{"formula": "HZn₂BO₄", "sg": "P2₁, no. 4", "case": "neutral B monovacancy (VB), relative to the pure elements, supercell of 32 atoms", "xc": "LDA", "remark": "doubtful: it includes the strain energy of another functional's geometry", "formation enthalpy [eV]": 10.28}
{"formula": "Ba₂PbSrO₄", "sg": "Cmmm, no. 65", "xc": "r2SCAN", "electron effective mass m* [m_0]": 0.59}